At the PBEsol level, Ca2Pt2GaSn3 (Cm) shows a lattice constant a of 10.70 Å, a cell parameter along the b axis of 4.369 Å, a cell length c of 7.325 Å, a ρ_calc of 8.691 g/cm^3, a mean nearest-neighbour distance of 2.769 Å and a conventional unit cell angle β of 90.38 °. At the SevenNet-0 (machine-learned potential) level, Sr2CdAl7 (P-4m2) shows a volume per atom of 23.0 Å^3/atom. According to rSCAN, AlGeO3 (P-31m) has a conduction-band effective mass of 0.42 m_e. According to r2SCAN, N-site O (ON) in Ca2BeN2 (I4/mmm) (1 out of 10) has a substitution energy E_sub of -2.37 eV.